Calculated properties

At the r2SCAN+rVV10 with HSE06 band edges level, I substituting for Te (I_Te) in Ga2Te3 (Cc, monoclinic) (Wyckoff position 4a at (0.13, 0.42, 0.36), chemical potentials most favourable to the defect) shows a formation energy with the Fermi level at midgap of 1.21 eV.
According to r2SCAN, a (0001) slab of La2PtAl6Si4 (R-3m, rhombohedral) (Al termination above Si) has a perpendicular relaxation of the outermost aluminum atoms away from the slab's central plane of -0.18 Å.
According to r2SCAN with HSE06 band edges, Ga on Sr's site in SrGa2O4 (P21/c) (site 4e at 0.22 0.61 0.23) has an unpaired-spin count for q = +1 of 0.00, an unpaired-spin count for q = 0 of 1 and an unpaired-spin count for q = -1 of 0.00.
At the r2SCAN+rVV10 with HSE06 band edges level, Mg on Li's site in Li2In2SiSe6 (Cc) (site 4a at 0.21 0.3 0.67, in the growth that favours it most) (remark: further charges may be stable) shows a charge-state +1 formation energy (EF at the VB maximum) of -1.11 eV and a charge-state -1 formation energy (EF at the VB maximum) of 3.68 eV.
According to r2SCAN with HSE06 band edges, interstitial Li in Li5ReO6 (C2/m) (in the growth that favours it most) (remark: further charges may be stable) has a formation energy with the Fermi level at midgap of -0.65 eV.
According to r2SCAN+rVV10, the (100) surface of CeSb (Fm-3m) (ending in CeSb over CeSb) has a perpendicular relaxation of the outermost antimony atoms away from the slab's central plane of 0.04 Å and a perpendicular relaxation of the outermost cerium atoms away from the slab's central plane of -0.08 Å.
At the HSE06 level, a Mg–Ta defect pair (Mg_Zr–Ta_Zr) in monoclinic ZrO2 (P21/c, monoclinic) shows an association energy (Mg_Zr^2- + Ta_Zr^1+ → (Mg_Zr–Ta_Zr)^1-, energy cost of separating the pair) of 0.51 eV and an association energy (Mg_Zr^2- + Ta_Zr^0 → (Mg_Zr–Ta_Zr)^2-, energy cost of separating the pair) of 0.11 eV.
According to r2SCAN+rVV10, a (010) slab of Ba2GeSe4 (P21/m, monoclinic) (Se termination above Ba2GeSe2) has a perpendicular relaxation of the outermost selenium atoms away from the slab's central plane of -0.08 Å.
At the r2SCAN level, a neutral vacancy on the Nb sublattice (V_Nb) in ScNb2O6 (P21/c, monoclinic) (niobium chemical potential at its upper limit) shows an energy of formation with atoms fixed at their unrelaxed positions of 8.07 eV.
At the r2SCAN level, a (110) slab of MnRhGe (Ima2, orthorhombic) (half a layer of Rh termination above Mn) shows a perpendicular relaxation of the outermost rhodium atoms away from the slab's central plane of -0.44 Å.
At the r2SCAN level, a (001) slab of YMn2Ge2 (I4/mmm, tetragonal) (Ge termination above 2 Mn) shows a work function Φ of 4.92 eV.
According to r2SCAN+rVV10 with HSE06 band edges, Cr substituting for Sn (Cr_Sn) in Ag2BeSnSe4 (I-42m, tetragonal) (remark: further charges may be stable) has an unpaired-spin count for q = 0 of 2 and an unpaired-spin count for q = -1 of 3.
At the r2SCAN+rVV10 with HSE06 band edges level, a vacancy on the Mg sublattice (V_Mg) in Sr2MgSb2 (Cmc21, orthorhombic) (growth conditions most conducive to defect formation) shows a charge-state +3 formation energy (EF at the VB maximum) of 2.10 eV, a charge-state +2 formation energy (EF at the VB maximum) of 2.15 eV, a charge-state +1 formation energy (EF at the VB maximum) of 2.10 eV, a charge-state 0 formation energy (EF at the VB maximum) of 2.12 eV, a charge-state -1 formation energy (EF at the VB maximum) of 2.19 eV and a charge-state -2 formation energy (EF at the VB maximum) of 2.49 eV.
At the r2SCAN+rVV10 level, FrPb2F5 (I4/mmm) shows an E above hull of 25 meV atom⁻¹, a density of 7.97 g cm⁻³ and a formation energy with SOC of -2.555 eV/atom.
At the r2SCAN with HSE06 band edges level, a vacancy on the Rh sublattice (V_Rh) in RhSbAs (P21/c, monoclinic) (remark: further charges may be stable) shows an unpaired-spin count for q = 0 of 1.
According to HSE06, F on Se's site in Rb2AgAs3Se6 (P21/c) (site 4e at 0.09 0.24 0.05) has a transition level (1+/1-) above Ev of 1.37 eV and a transition level (1+/1-) below Ec of 0.77 eV.
According to r2SCAN with HSE06 band edges, a vacancy on the Hg sublattice (V_Hg) in ordered Mg0.75Hg0.25O (Cmmm, orthorhombic) (equilibrated with the crystal's decomposition phases) (remark: further charges may be stable) has a formation energy with the Fermi level at midgap of 0.39 eV.
According to HSE06, the (010) surface of C6H8MnO4 (C2/c) (ending in MnH2O2 over 2 H, from the bulk band edges) has an ionization potential (IP) of 6.27 eV.
At the r2SCAN with HSE06 band edges level, Ho on Cu's site in Cu2ZnGeSe2S2 (Pmn21) (in the growth that favours it most) shows a charge-state +2 formation energy (EF at the VB maximum) of 1.31 eV.
According to r2SCAN, a (11-20) slab of Zr6TiBi2 (P-62m, hexagonal) (Zr termination above 2 Zr and, on the other side, Zr termination above 2 Zr and TiBi2) has an average surface energy of 1.46 J/m2 and an average isotropic surface stress (positive = tensile) of 0.9 N/m.
At the HSE06 level, Ca on Al's site next to a vacancy of O in alpha-Al2O3 (R-3c) (remark: shallow levels aren't counted) shows a highest stable charge state of 2 e and a most negative stable charge state of -1 e.
At the r2SCAN with HSE06 band edges level, In substituting for Ge (In_Ge) in ordered Ge0.4375Si0.5625 (Pm, monoclinic) (at (0.63, 0, 0.63), Wyckoff 1a) shows an acceptor level (0/1-) above Ev of 0.02 eV and an acceptor level (0/1-) below Ec of 0.97 eV.
According to r2SCAN, a disordered solid solution of Zn0.25Cr0.75Pt3 (Pm-3m, cubic) has a mixing energy of -5.8 meV atom⁻¹, an Ω (regular solution model) of -0.124 eV per shared site, a density of 17.96 g cm⁻³ and a volume expansion relative to Vegard's rule of 0.0 %.
At the HSE06 level, the (101) surface of Ba(OH)Br (Pnma) (ending in Br over H, from the bulk band edges) shows an ionization potential (IP) of 6.95 eV.